## Sb$_{2}$SeTe$_{2}$, freestanding sheet
LDA results
lowest optical phonon at the zone centre (negative if imaginary): 48.20 cm⁻¹

## AgIn (Fd$\bar{3}$m)
PBEsol results
density: 9.097 g/cm³
mean distance to the nearest neighbour: 2.978 Å
lattice constant a: 6.877 Å
mean distance from the In site to its 8 nearest neighbours: 2.978 Å